* reaction Co(tmeda)(C2H5)Cl* → Co(tmeda)(C2H4)Cl* + H* on Co(0001), tmeda: tetramethylethylenediamine: harmonic transition-state theory on r2SCAN+rVV10//rev-vdW-DF2 (remark: the same calculation in rev-vdW-DF2 missed its lab check on barriers; the barrier may be far too high, as the path may not begin at the reactant's lowest pose; further bonds break past the saddle) log10 of the forward rate constant in s⁻¹ (200 °C) -6.7, log10 of the forward rate constant in s⁻¹ (300 °C) -3.4, log10 of the forward rate constant in s⁻¹ (400 °C) -1.2
* amorphous In-Ga-Zn oxide (In:Ga:Zn = 3:1:1), O atom (bonded to 2 In and 1 Ga; 3.80 Å from the defect) at an O vacancy with one H 3.9 Å away (charge -1; as H on metal; the missing O was bonded to 2 In and 1 Zn; the metals nearest to the vacant site are Ga at 1.1 Å, Zn at 1.8 Å, Zn at 2.0 Å, In at 3.3 Å and Zn at 3.4 Å): HSE06 on r2SCAN geometries (remark: such values missed their lab check; a learned potential made the glass; it may ionize in a larger cell; metals trap two of the electrons, and in HSE06 such forms are almost never as stable as charge +1) quadrupole coupling C_Q of ¹⁷O 3.11 MHz
* zinc-blende SiGe, pair made of Ga on the Si site and an interstitial O atom, an ordered alloy, charge -1, atom: Ge with 1 O at 1.82 Å, 2 Si at 2.36 to 2.37 Å and 1 Ga at 2.39 Å, 1.8 Å from the defect: r2SCAN ΔSCF (remark: such values missed their lab check; one k-point can split like atoms by about 0.3 eV; it made Ge-O's shifts about four times too small) core-level Ge 2p binding-energy shift (relative to the perfect crystal) -0.28 eV
* interstitial O near the interface of amorphous HfO2 on amorphous InGaZn4O7, 0.1 Å into the amorphous InGaZn4O7 from interface 2, bonded to 2 O at charge +2, bonded to 1 Ga + 1 Hf + 1 Zn at charge -2: hybrid DFT (HSE06) (remark: one site in one model; a metastable level; the glass itself may hold the carrier; this method missed its lab check) transition level above valence band of amorphous InGaZn4O7 (0/-1) 2.32 eV, transition level below conduction band of amorphous InGaZn4O7 (0/-1) 0.15 eV, transition level above valence band of amorphous HfO2 (0/-1) 2.34 eV, transition level below conduction band of amorphous HfO2 (0/-1) 3.21 eV
* In-Ga-Zn oxide (amorphous, 2:1:3 metal atomic ratio), O atom (bonded to 1 In, 2 Ga and 1 Zn; to 2 Ga and 1 Zn without the defect; 3.96 Å from the defect) at an O vacancy holding two H (charge +2; as one H on metal and a hydroxyl; the missing O was bonded to 3 In and 1 Zn; nearest metals In at 2.0 Å, Zn at 2.3 Å, In at 2.4 Å, In at 2.8 Å and Zn at 2.8 Å): HSE06 on r2SCAN geometries (remark: such values missed their lab check; a learned potential made the glass) quadrupole coupling C_Q of ¹⁷O 3.04 MHz
* amorphous indium gallium oxide with an atomic In:Ga ratio of 1:1, O atom (bonded to 3 Ga; 3.41 Å from the defect) at interstitial H (charge -1; as a hydroxyl; nearest metals Ga at 2.3 Å, Ga at 2.6 Å, In at 2.6 Å, Ga at 2.7 Å and In at 2.7 Å): DFT (r2SCAN) (remark: not checked against measurements; a learned potential made the glass; metals trap two of the electrons, and in HSE06 such forms are almost never as stable as charge +1; includes a lasting rearrangement of the glass; without the cell's charged background, about 0.2 eV higher per unit of positive charge; with the core hole its sign may differ) initial-state O 1s binding-energy shift (relative to its element's mean in the defect-free film) 0.36 eV, initial-state O 1s binding-energy shift (relative to the same atom without the defect) 0.02 eV
* bare (10-10) surface of AlN, ordered monolayer of the thiol C4H10S (R-SH → RS* + H*, R = butyl, H* on a surface anion), Γ = 2.59 molecules nm⁻², 2/cell: r2SCAN+rVV10 on rev-vdW-DF2 geometries (remark: not checked against measurements) reaction energy per molecule (from the uncoated surface and the gas, negative if favourable) -3.46 eV
* β-Si3N4 [P63/m], Al on Si's site next to C on N's site, in its lowest form at each charge: hybrid DFT (HSE06) (remark: the pair may not be bound; its two charges lie on unlike sites or axes; not checked against measurements) transition level above valence band (0/-1) 1.96 eV, pressure coefficient of the transition level's height above the valence band (0/-1) 20 meV/GPa, pressure coefficient of the transition level's depth below the conduction band (0/-1) -6 meV/GPa
* In-Ga-Zn oxide (amorphous, 1:1:4 metal atomic ratio), 12 In atoms, quenched sample no. 6, free of defects: HSE06 on r2SCAN geometries (remark: such values missed their lab check, which had only other elements; a learned potential made the glass) mean size of the quadrupole coupling C_Q of ¹¹⁵In (over all) 249 MHz, mean size of the quadrupole coupling C_Q of ¹¹⁵In (over the 7 bonded to 5 O) 238 MHz, mean size of the quadrupole coupling C_Q of ¹¹⁵In (over the 4 bonded to 6 O) 255 MHz
* HfSe2-supported ZrSSe layer (S-Zr-Se upward) in AbC AcB registry, stacking written from the bottom layer up, anion sites capitalized, lattice mismatch fully accommodated by strain: rev-vdW-DF2 with spin-orbit coupling (remark: not checked against measurements; rough, as the gap is nearly or fully closed) valence band maximum relative to the vacuum above (at Γ) -5.462 eV, share of the valence band maximum on layer 1 from the bottom 99 %, share of the valence band maximum on layer 2 from the bottom 1 %, conduction band minimum relative to the vacuum above (at M) -5.374 eV, share of the conduction band minimum on layer 1 from the bottom 4 %, share of the conduction band minimum on layer 2 from the bottom 96 %
* a single Hf adatom at a close-packed step of Mo(110): transition-state theory on r2SCAN+rVV10 (remark: this method missed its lab check on barriers; the program warned about an electronic state; the slab's magnetism may be an artefact) rate per path of hopping on the terrace (25 °C) 1.1e+06 s⁻¹, rate per path of hopping on the terrace (100 °C) 1.9e+07 s⁻¹, rate per path of hopping on the terrace (250 °C) 4.5e+08 s⁻¹, rate per path of hopping on the terrace (400 °C) 2.6e+09 s⁻¹
* gaseous GaMe(NHMe), name: methyl(methylamido)gallium: binary-encounter-Bethe (BEB) theory on Hartree-Fock orbitals with an ωB97M-V threshold (remark: this method missed its lab check) peak total electron-impact ionization cross section 11.4 Å²
* C-site N near the boundary between SiO2 and polar-face 4H-SiC, at a depth of 3.9 Å in 4H-SiC, measured from interface 1 between its Si face (0001) and SiO2: TASK (remark: one site in one model; one charge is only metastable; the same calculation in HSE06 missed its lab check) transition level above valence band of 4H-SiC (+1/0) 3.15 eV
* baddeleyite-type HfO2, pair made of Sr on the Hf site and an interstitial Cu atom, charge 0, spin 1/2, about C1 symmetry, nucleus: O with 1 Cu at 1.91 Å, 2 Hf at 2.04 to 2.14 Å and 1 Sr at 2.36 Å, 1.91 Å from the atom with the most spin: PBEsol on HSE06 geometries isotropic ¹⁷O hyperfine coupling a -33.7 MHz, axial ¹⁷O hyperfine coupling b (A∥ = a + 2b) -18.3 MHz, quadrupole coupling eQVzz/h of ¹⁷O -4.56 MHz, net spin on the atom (in its Voronoi cell) 0.111 electrons
* nitrogen loss from adsorbed N2O (N2O* → NO* + N*) on the Ir(111) slab carrying 1.9 preadsorbed C5H4Me groups per nm², slab cell with a surface area of 1.61 nm²: r2SCAN+rVV10//rev-vdW-DF2 (remark: the same calculation in rev-vdW-DF2 missed its lab check on clean surfaces' barriers; the barrier may be too high, as the path starts above the reactants' lowest state; the clean surface's cell may differ in width) energy of the transition state less that on the clean surface, both relative to the gas 0.07 eV
* otherwise clean AlSb(110), reaction H* + H* → H2(g) (recombinative desorption) at two top atoms that face each other across a trough (Al-H and Sb-H), 1.61 nm² cell: rev-vdW-DF2//r2SCAN+rVV10 (remark: not checked against measurements) reaction energy (to the separated products) -0.35 eV, reaction energy (to the adsorbed products, before desorption) -0.41 eV, desorption energy of the gaseous product 0.05 eV
* alpha-Al2O3, Bi on the Al site, charge +1, spin 1/2, about C3 symmetry, nucleus: Bi with 6 O at 2.08 to 2.22 Å, part of the defect and with the most spin: PBEsol on HSE06 geometries net spin on the atom (in its Voronoi cell) 0.226 electrons
* GaSb (space group F-43m) doped with 5.5×10²⁰ cm⁻³ O occupying 3.12% of the Sb sublattice, charge-neutral periodic doping, cell fixed to the undoped r2SCAN+rVV10 lattice, dopant site symmetry 3m: DFT (r2SCAN) (remark: not checked against measurements; another form is close in energy, and other methods may prefer it) mean nearest-neighbor distance of O 2.368 Å, shortest nearest-neighbor distance of O 2.008 Å, longest nearest-neighbor distance of O 3.448 Å, displacement of O from the lattice site 0.55 Å, mean nearest-neighbor distance of the replaced atom in the undoped host 2.643 Å, calculated change in the band gap from the dopants' lattice strain alone 0.101 eV
* antipolar orthorhombic (Pbca) Hf0.5Zr0.5O2 with N on 3.12% of the anion sites and F on 3.12% of the anion sites, unstressed, disorder represented by a single Hf16Zr16O60N2F2 quasirandom cell: DFT (r2SCAN) (remark: not checked against measurements) shortest edge of the pseudocubic cell 5.035 Å, middle edge of the pseudocubic cell 5.097 Å, longest edge of the pseudocubic cell 5.250 Å
* pristine Al(111), Cl atom (in Cl2HSi; bonded to Si, and to Al of the surface) of reacted SiHCl3 (split into Cl2HSi (on Al) and Cl (on Al)), surface coverage 0.91 nm⁻²: RPBE ΔSCF on r2SCAN+rVV10 geometries (remark: its lab check passed, but had no case like this; other products may be lower) core-level Cl 2p3/2 binding energy (from the Fermi level, calibrated to one measured line) 199.40 eV
* Ag at the Mo(110)/α-quartz SiO2(0001) coincidence interface with O-terminated SiO2, 1.19 nm² of interface per solute atom, surface cell ratio 17:6, relative rotation 4.7°, residual SiO2 strain -0.9% / -4.3%: DFT (r2SCAN) (remark: this method missed its lab check; an idealized interface, with no sites tried inside the SiO2; the partner has distorted; the conductor would break within itself first; the fracture surfaces are metastable; the bare oxygen-rich face may have a lower form) Rice-Wang change in the work of separation per solute atom (negative if embrittling) (solute on the Mo fracture surface) -1.39 eV, change in the work of separation per area (solute on the Mo fracture surface) -0.19 J/m²
* Ta(110) with 3.3 F per nm² on its terrace, etch step *TaF + *F → TaF2(g) (the Ta is an adatom, and takes F from the terrace), 1.23 nm² cell: RPBE//r2SCAN+rVV10 (remark: not checked against measurements; its electronic state is in doubt) reaction energy (to the adsorbed products, before desorption) 0.05 eV, reaction energy (to the adsorbed product in its lowest form found) -0.50 eV
* vacancy on the Si site near the interface of SiO2 and relaxed Si0.5Ge0.5 (001), 8.9 angstroms inside the Si0.5Ge0.5 from interface 2, at a site with 2 Ge and 2 Si bonds: DFT (r2SCAN) (remark: one site in one model; not converged with the cell's size; the same calculation in HSE06 missed its lab check) transition level above valence band of Si0.5Ge0.5 (0/-1) 0.09 eV, transition level above valence band of Si0.5Ge0.5 (-1/-2) 0.35 eV
* O-vacancy defect close to the Al2O3-on-InP(001) interface (InP termination: In), 5.8 Å into the amorphous Al2O3 from interface 1, the upper cation-terminated (001) face of InP against Al2O3, at a site bonded to 3 Al: hybrid DFT (HSE06) (remark: one site in one model; this method missed its lab check) isotropic Al-27 hyperfine coupling of the atom with the most spin (charge state +1) 310.3 MHz